DFT results

VLiN₂ (I4̄2d), neutral antisite vanadium on the Li sublattice, 40-atom cell, from the pure elements by hybrid DFT (HSE06) (remark: doubtful: it includes the strain energy of another functional's geometry) → E_f 0.1 eV